the reaction Hf(CH3O)(MeCp)2(NH)* → Hf(CH3O)(MeCp)2* + NH* on Hf/N-terminated HfN(100) | r2SCAN+rVV10//rev-vdW-DF2 (remark: this method puts whole depositions too far uphill) | reaction energy for separately adsorbed reactants and products: 1.05 eV
the reaction CH3CH2OH* → CH3CH2O* + H* on Rh(111) precovered with 9.9 F per nm², 1.01 nm² cell | rev-vdW-DF2 (remark: not checked against measurements) | reaction energy for separately adsorbed reactants and products: 0.80 eV
bond-breaking step HCOOH* → COOH* + hydrogen adatom on iridium (111) with a preadsorbed CH2CHCH2 density of 2.9 nm⁻², surface cell area 1.03 nm² | optB88-vdW//rev-vdW-DF2 (remark: not checked against measurements) | reaction energy for separately adsorbed reactants and products: -0.65 eV